Computed values

shorted parallel-plate capacitor made of (0001)-oriented WZ Al0.67Sc0.33N and (111)-oriented, titanium-terminated TiN electrodes, 8 cation planes thick, ordered alloy with zigzag chains of the rarer cation, rock-salt TiN strained to fit the film, single domain, with In in place of all the outermost cations at its top interface, polarized away from the top interface; LDA on r²SCAN+rVV10 geometries (remark: not checked against measurements; the electrode is strained by up to 5.6%; an interface reacted); out-of-plane electric field in the film (negative if it opposes the polarization) -1.3 MV/cm
a shorted capacitor of polar (Pca21) Hf0.5Zr0.5O2 (001) between Mo(110) electrodes, 8 cation planes thick, ordered alloy, bcc Mo strained to fit the film, abrupt single-domain model, polarization counted from cubic fluorite, with La in place of all the outermost cations and 1/2 O removed for each outermost cation at its top interface, polarized toward the top interface; LDA on r²SCAN+rVV10 geometries (remark: not checked against measurements); out-of-plane electric field in the film (negative if it opposes the polarization) -0.2 MV/cm
ferroelectric Pca2_1 Hf0.5Zr0.5O2(001) film sandwiched between W(110) electrodes under short-circuit conditions, 8 cation planes thick, ordered alloy, bcc W strained to fit the film, abrupt single-domain model, polarization counted from cubic fluorite, with Hf in place of all the outermost cations at its top interface, polarized toward the top interface; LDA on r²SCAN+rVV10 geometries (remark: not checked against measurements); out-of-plane electric field in the film (negative if it opposes the polarization) 2.3 MV/cm
TiN/o-HfO2/TiN stack in short circuit ((001)-oriented Pca2_1 film, Ti-terminated (111) electrodes), 8 cation planes thick, rock-salt TiN strained to fit the film, abrupt single-domain model, polarization counted from cubic fluorite, with 1/2 O added and 1/2 H added for each outermost cation at its top interface, polarized away from the top interface; r²SCAN+rVV10 (remark: not checked against measurements); out-of-plane electric field in the film (negative if it opposes the polarization) 0.9 MV/cm